orthorhombic TiSi2 (Cmcm), Nb impurity, chemical potentials bounded by the elemental phases or spontaneous vacancy formation, competing compounds not considered by RPBE on r2SCAN geometries (remark: the same calculation in r2SCAN missed its lab check; this route is in doubt) => equilibrium activation energy Q for diffusion via Ti vacancies in the Ti-rich limit, measured from its lowest-energy site 7.38 eV, Si-rich equilibrium activation enthalpy of diffusion via V_Ti, with its most stable site as the zero of energy 6.00 eV
hexagonal Ti5Si3 (P63/mcm), Y impurity, chemical potentials bounded by the elemental phases or spontaneous vacancy formation, competing compounds not considered by optB86b-vdW on r2SCAN geometries (remark: the same calculation in r2SCAN missed its lab check; this route is in doubt) => equilibrium activation energy Q for diffusion via Ti vacancies in the Ti-rich limit, measured from its lowest-energy site 5.52 eV, Si-rich equilibrium activation enthalpy of diffusion via V_Ti, with its most stable site as the zero of energy 4.28 eV